tetragonal HfCo4Ge6 (I-42m), Sb(Ge) defect (site 1 of 2), 1 out of 18 by vdW-DF-cx -> density of states within about 0.4 eV of the Fermi level 0.545 states/eV per atom
hexagonal Nb2IrCo3 (P6_3/mmc), neutral V(Co) defect, calculated in a cell of 36 atoms by GGA-PBEsol -> density of states within about 0.4 eV of the Fermi level 1.306 states/eV per atom, spin polarisation near the Fermi level -1.06 %, net spin moment of the cell 1.539 μB, largest spin moment on one atom 0.489 μB
tetragonal PdSi (palladium monosilicide) (P4/nmm) by AM05 -> density of states within about 0.4 eV of the Fermi level 0.264 states/eV per atom
cubic Fe11Ge5 (Pm-3m), neutral V(Ge) defect (site 1 of 3), calculated in a cell of 32 atoms by r²SCAN -> density of states within about 0.4 eV of the Fermi level 0.671 states/eV per atom, spin polarisation near the Fermi level -44.24 %, net spin moment of the cell 54.01 μB, largest spin moment on one atom 2.829 μB